Ag monomer on bare InP(110) / transition-state theory on HSE06//r²SCAN+rVV10 with r²SCAN+rVV10's prefactor (remark: the same calculation in r2SCAN+rVV10 missed its lab check on barriers) / Γ<sub>hop</sub> per path in the easiest direction at 25 °C 2.7e+07 s⁻¹ / Γ<sub>hop</sub> per path in the easiest direction at 100 °C 2.4e+08 s⁻¹ / Γ<sub>hop</sub> per path in the easiest direction at 250 °C 2.8e+09 s⁻¹ / Γ<sub>hop</sub> per path in the easiest direction at 400 °C 1.1e+10 s⁻¹
a single Pt adatom on Ta(110) under 1.5% of biaxial compression / transition-state theory on RPBE with r²SCAN+rVV10's prefactor (remark: not checked against measurements) / Γ<sub>hop</sub> per path in the easiest direction at 25 °C 87 s⁻¹ / Γ<sub>hop</sub> per path in the easiest direction at 100 °C 9400 s⁻¹ / Γ<sub>hop</sub> per path in the easiest direction at 250 °C 1.9e+06 s⁻¹ / Γ<sub>hop</sub> per path in the easiest direction at 400 °C 3.7e+07 s⁻¹
a single Ti adatom on Nb(100) / transition-state theory on PBEsol with r²SCAN+rVV10's prefactor (remark: the same calculation in r2SCAN+rVV10 missed its lab check on barriers; functionals disagree on its spin) / Γ<sub>hop</sub> per path in the easiest direction at 25 °C 4200 s⁻¹ / Γ<sub>hop</sub> per path in the easiest direction at 100 °C 280000 s⁻¹ / Γ<sub>hop</sub> per path in the easiest direction at 250 °C 3.2e+07 s⁻¹ / Γ<sub>hop</sub> per path in the easiest direction at 400 °C 4.6e+08 s⁻¹
one Sn adatom on Si(111):H (one H on each surface Si) / transition-state theory on rev-vdW-DF2 with r²SCAN+rVV10's prefactor (remark: the same calculation in r2SCAN+rVV10 missed its lab check on barriers; it has partly or wholly broken a bond of the surface; assumes that the spin changes freely along the path) / Γ<sub>hop</sub> per path in the easiest direction at 25 °C 0.0031 s⁻¹ / Γ<sub>hop</sub> per path in the easiest direction at 100 °C 3.6 s⁻¹ / Γ<sub>hop</sub> per path in the easiest direction at 250 °C 11000 s⁻¹ / Γ<sub>hop</sub> per path in the easiest direction at 400 °C 980000 s⁻¹
isolated Ti adatom on Al(111) under 3% biaxial compressive strain / transition-state theory on RPBE with r²SCAN+rVV10's prefactor (remark: not checked against measurements; functionals disagree on its spin) / Γ<sub>hop</sub> per path in the easiest direction at 25 °C 1.4e+10 s⁻¹ / Γ<sub>hop</sub> per path in the easiest direction at 100 °C 4.2e+10 s⁻¹ / Γ<sub>hop</sub> per path in the easiest direction at 250 °C 1.5e+11 s⁻¹
Sb monomer on bare TiC(100) / transition-state theory on r²SCAN+rVV10 (remark: this method missed its lab check on barriers) / Γ<sub>hop</sub> per path in the easiest direction at 25 °C 5.4e+08 s⁻¹ / Γ<sub>hop</sub> per path in the easiest direction at 100 °C 3e+09 s⁻¹ / Γ<sub>hop</sub> per path in the easiest direction at 250 °C 2.2e+10 s⁻¹ / Γ<sub>hop</sub> per path in the easiest direction at 400 °C 6.5e+10 s⁻¹
one Co adatom on graphene stretched biaxially by 3% / transition-state theory on rev-vdW-DF2 with r²SCAN+rVV10's prefactor (remark: the same calculation in r2SCAN+rVV10 missed its lab check on barriers) / Γ<sub>hop</sub> per path in the easiest direction at 25 °C 57000 s⁻¹ / Γ<sub>hop</sub> per path in the easiest direction at 100 °C 2.7e+06 s⁻¹ / Γ<sub>hop</sub> per path in the easiest direction at 250 °C 2.2e+08 s⁻¹ / Γ<sub>hop</sub> per path in the easiest direction at 400 °C 2.6e+09 s⁻¹
In_1 on Hf(0001) / transition-state theory on PBEsol (remark: the same calculation in r2SCAN+rVV10 missed its lab check on barriers) / Γ<sub>hop</sub> per path in the easiest direction at 25 °C 8.5e+09 s⁻¹ / Γ<sub>hop</sub> per path in the easiest direction at 100 °C 2.5e+10 s⁻¹ / Γ<sub>hop</sub> per path in the easiest direction at 250 °C 8.8e+10 s⁻¹
single Ti atom adsorbed on the Au(111) surface at a biaxial tensile strain of 3% / transition-state theory on PBEsol with r²SCAN+rVV10's prefactor (remark: not checked against measurements; the adatom is metastable, as it's lower once it enters or rearranges the surface; functionals disagree on its spin) / Γ<sub>hop</sub> per path in the easiest direction at 25 °C 2e+08 s⁻¹ / Γ<sub>hop</sub> per path in the easiest direction at 100 °C 1.4e+09 s⁻¹ / Γ<sub>hop</sub> per path in the easiest direction at 250 °C 1.4e+10 s⁻¹ / Γ<sub>hop</sub> per path in the easiest direction at 400 °C 5e+10 s⁻¹
a single Ga adatom on bare InAs(110) / transition-state theory on PBEsol with r²SCAN+rVV10's prefactor (remark: the same calculation in r2SCAN+rVV10 missed its lab check on barriers) / Γ<sub>hop</sub> per path in the easiest direction at 25 °C 790000 s⁻¹ / Γ<sub>hop</sub> per path in the easiest direction at 100 °C 1.5e+07 s⁻¹ / Γ<sub>hop</sub> per path in the easiest direction at 250 °C 4.2e+08 s⁻¹ / Γ<sub>hop</sub> per path in the easiest direction at 400 °C 2.7e+09 s⁻¹
single Pt atom adsorbed on the Cu(111) surface at a biaxial tensile strain of 1.5% / transition-state theory on RPBE with r²SCAN+rVV10's prefactor (remark: not checked against measurements; only a scale, as the barrier is under 3 kT) / Γ<sub>hop</sub> per path in the easiest direction at 25 °C 3e+11 s⁻¹ / Γ<sub>hop</sub> per path in the easiest direction at 100 °C 4.4e+11 s⁻¹ / Γ<sub>hop</sub> per path in the easiest direction at 250 °C 6.7e+11 s⁻¹ / Γ<sub>hop</sub> per path in the easiest direction at 400 °C 8.5e+11 s⁻¹
Ga_1 on Ni(111) / transition-state theory on r²SCAN+rVV10 with RPBE's prefactor (remark: this method missed its lab check on barriers; only a scale, as the barrier is under 3 kT) / Γ<sub>hop</sub> per path in the easiest direction at 25 °C 7.3e+10 s⁻¹ / Γ<sub>hop</sub> per path in the easiest direction at 100 °C 1.3e+11 s⁻¹ / Γ<sub>hop</sub> per path in the easiest direction at 250 °C 2.7e+11 s⁻¹ / Γ<sub>hop</sub> per path in the easiest direction at 400 °C 3.9e+11 s⁻¹
isolated V atom adsorbed on the basal plane of single-layer 1T-SnS<sub>2</sub> / transition-state theory on r²SCAN+rVV10 (remark: this method missed its lab check on barriers; may depend on the cell and k-mesh; assumes that the spin changes freely along the path; the prefactor is assumed, and may be tenfold off) / Γ<sub>hop</sub> per path in the easiest direction at 25 °C 2.4e-11 s⁻¹ / Γ<sub>hop</sub> per path in the easiest direction at 100 °C 1.5e-06 s⁻¹ / Γ<sub>hop</sub> per path in the easiest direction at 250 °C 0.50 s⁻¹ / Γ<sub>hop</sub> per path in the easiest direction at 400 °C 600 s⁻¹
single Mn atom adsorbed on the Ag(111) surface at a biaxial tensile strain of 1.5% / transition-state theory on RPBE with r²SCAN+rVV10's prefactor (remark: not checked against measurements; only a scale, as the barrier is under 3 kT) / Γ<sub>hop</sub> per path in the easiest direction at 25 °C 3.3e+11 s⁻¹ / Γ<sub>hop</sub> per path in the easiest direction at 100 °C 4.5e+11 s⁻¹ / Γ<sub>hop</sub> per path in the easiest direction at 250 °C 6.5e+11 s⁻¹ / Γ<sub>hop</sub> per path in the easiest direction at 400 °C 8e+11 s⁻¹
a single Ti adatom on Ti(0001) under 1.5% of biaxial tension / transition-state theory on RPBE with PBEsol's prefactor (remark: not checked against measurements; only a scale, as the barrier is under 3 kT) / Γ<sub>hop</sub> per path in the easiest direction at 25 °C 9.9e+10 s⁻¹ / Γ<sub>hop</sub> per path in the easiest direction at 100 °C 1.6e+11 s⁻¹ / Γ<sub>hop</sub> per path in the easiest direction at 250 °C 2.9e+11 s⁻¹ / Γ<sub>hop</sub> per path in the easiest direction at 400 °C 4e+11 s⁻¹
Ta adatom (single, isolated) on monolayer h-BN / transition-state theory on rev-vdW-DF2 with r²SCAN+rVV10's prefactor (remark: the same calculation in r2SCAN+rVV10 missed its lab check on barriers; a closer site of lower spin may have been missed; functionals disagree on its spin; only a scale, as the barrier is under 3 kT) / Γ<sub>hop</sub> per path in the easiest direction at 100 °C 3.3e+10 s⁻¹ / Γ<sub>hop</sub> per path in the easiest direction at 250 °C 7.2e+10 s⁻¹ / Γ<sub>hop</sub> per path in the easiest direction at 400 °C 1.1e+11 s⁻¹
isolated Bi adatom on θ-TaN (0001) whose next N sites are all taken by NH / transition-state theory on rev-vdW-DF2 (remark: the same calculation in r2SCAN+rVV10 missed its lab check on barriers; it may desorb before it hops; it has partly or wholly broken a bond of the surface; an idealized termination; the prefactor is assumed, and may be tenfold off) / Γ<sub>hop</sub> per path in the easiest direction at 25 °C 2.8e-08 s⁻¹ / Γ<sub>hop</sub> per path in the easiest direction at 100 °C 0.00043 s⁻¹ / Γ<sub>hop</sub> per path in the easiest direction at 250 °C 27 s⁻¹ / Γ<sub>hop</sub> per path in the easiest direction at 400 °C 14000 s⁻¹
a single O adatom on Ru(10-10) / transition-state theory on r²SCAN+rVV10 with PBEsol's prefactor (remark: this method missed its lab check on barriers; the slab's magnetism may be an artefact) / Γ<sub>hop</sub> per path in the easiest direction at 25 °C 40000 s⁻¹ / Γ<sub>hop</sub> per path in the easiest direction at 100 °C 1.9e+06 s⁻¹ / Γ<sub>hop</sub> per path in the easiest direction at 250 °C 1.5e+08 s⁻¹ / Γ<sub>hop</sub> per path in the easiest direction at 400 °C 1.7e+09 s⁻¹
a single Ge adatom on Zr(0001) / transition-state theory on PBEsol (remark: the same calculation in r2SCAN+rVV10 missed its lab check on barriers; only a scale, as the barrier is under 3 kT) / Γ<sub>hop</sub> per path in the easiest direction at 250 °C 1.9e+11 s⁻¹ / Γ<sub>hop</sub> per path in the easiest direction at 400 °C 3.6e+11 s⁻¹
single Sn adatom on 4H-SiC(0001) with one H bonded to each top Si atom / transition-state theory on HSE06//r²SCAN+rVV10 with r²SCAN+rVV10's prefactor (remark: the same calculation in r2SCAN+rVV10 missed its lab check on barriers) / Γ<sub>hop</sub> per path in the easiest direction at 25 °C 4.5e+09 s⁻¹ / Γ<sub>hop</sub> per path in the easiest direction at 100 °C 1.2e+10 s⁻¹
single Mn atom adsorbed on the Rh(111) surface at a biaxial tensile strain of 1.5% / transition-state theory on r²SCAN+rVV10 with PBEsol's prefactor (remark: not checked against measurements; the slab's magnetism may be an artefact) / Γ<sub>hop</sub> per path in the easiest direction at 25 °C 2e+10 s⁻¹ / Γ<sub>hop</sub> per path in the easiest direction at 100 °C 5.2e+10 s⁻¹
a single Ti adatom on Pt(111) under 3% of biaxial compression / transition-state theory on RPBE with r²SCAN+rVV10's prefactor (remark: not checked against measurements; only a scale, as the barrier is under 3 kT) / Γ<sub>hop</sub> per path in the easiest direction at 400 °C 2.4e+11 s⁻¹
Ag_1 on W(100) / transition-state theory on r²SCAN+rVV10 (remark: this method missed its lab check on barriers; the slab's magnetism may be an artefact) / Γ<sub>hop</sub> per path in the easiest direction at 25 °C 39000 s⁻¹ / Γ<sub>hop</sub> per path in the easiest direction at 100 °C 1.3e+06 s⁻¹ / Γ<sub>hop</sub> per path in the easiest direction at 250 °C 7.7e+07 s⁻¹ / Γ<sub>hop</sub> per path in the easiest direction at 400 °C 7.2e+08 s⁻¹
Fe_1 on Ir(100) / transition-state theory on r²SCAN+rVV10 (remark: this method missed its lab check on barriers) / Γ<sub>hop</sub> per path in the easiest direction at 25 °C 2e-06 s⁻¹ / Γ<sub>hop</sub> per path in the easiest direction at 100 °C 0.0098 s⁻¹ / Γ<sub>hop</sub> per path in the easiest direction at 250 °C 160 s⁻¹ / Γ<sub>hop</sub> per path in the easiest direction at 400 °C 33000 s⁻¹